DFT results

* ruthenium (0001) bearing a complete H adlayer in the fcc positions, Ru atom (in a molecule with no bond to the surface; bonded to 10 C) of intact adsorbed Ru(EtCp)2, surface concentration Γ = 0.99 nm⁻²: RPBE ΔSCF on r²SCAN+rVV10 geometries (remark: not checked against measurements; a charge-transfer final state, so the main line may lie higher; less sure for a transition metal in a compound) core-level Ru 3d5/2 binding-energy shift (relative to Ru bonded to 10 C in gaseous Ru(EtCp)2, after adding the adsorbate-free surface's work function) -0.62 eV
* clean (110) surface of tantalum, Ru atom (in C8H10O2Ru; bonded to 6 C, and to 3 Ta of the surface) of the adsorbed product of the step Ru(dmbd)(CO)3 → Ru(dmbd)(CO)2* + CO* (dmbd = 2,3-dimethylbutadiene), surface concentration Γ = 0.81 nm⁻²: RPBE ΔSCF on r²SCAN+rVV10 geometries (remark: not checked against measurements; the product may have lower forms; less sure for a transition metal in a compound) core-level Ru 3d5/2 binding-energy shift (relative to Ru bonded to 7 C in gaseous Ru(dmbd)(CO)3, after adding the adsorbate-free surface's work function) -2.51 eV
* bare (110) face of RuAl, surface Ru atom (bonded to H, 6 Al and 4 Ru, and to C and Pt of the adsorbate; 0.3 Å above the adsorbate-free surface's top heavy atom) beside intact adsorbed Pt(MeCp)Me3, surface concentration Γ = 1.00 nm⁻²: RPBE ΔSCF on r²SCAN+rVV10 geometries (remark: its lab check passed, but had no case like this; partly dissociated, with a bond stretched by over 18%; at best metastable, as a reacted form is lower) ruthenium 3d5/2 core-electron binding energy shift (ΔCEBE) from the same level in the substrate 0.33 eV
* a-Al₂O₃ (7.2 OH/nm²), Ru atom (in a molecule with no bond to the surface; bonded to 10 C) of intact adsorbed (2,4-dimethylpentadienyl)(ethylcyclopentadienyl)ruthenium, surface concentration Γ = 0.90 nm⁻²: HSE06 ΔSCF on r²SCAN+rVV10 geometries (remark: not checked against measurements; one small patch, and a learned potential made the glass; the surface is metastable, as it has a lower form; less sure for a transition metal in a compound) core-level Ru 3d5/2 binding-energy shift (relative to Ru bonded to 10 C in gaseous Ru(EtCp)(dmpd)) -0.19 eV